NbSiC2 (P3m1, trigonal), N dopant on a C site (site 1 of 6), 5.56% N by optB88-vdW => density of electronic states g(E) within roughly 0.4 eV on either side of the Fermi level 0.377 states/eV per atom
TaWS4 (P-6m2, hexagonal), neutral F at an interstitial site, 24-atom cell by DFT-LDA (remark: doubtful) => density of electronic states g(E) within roughly 0.4 eV on either side of the Fermi level 0.158 states/eV per atom